With r²SCAN+rVV10, we obtain for Cs4Cr6S7 (space group Pm) a formation energy of -1.03 eV/atom.